{"formula": "BaSrZr2O6", "sg": "Cmmm", "xc": "LAK", "remark": "doubtful: it includes the strain energy of another functional's geometry", "total-energy difference E − E_Amm2 [meV per atom]": -1.65}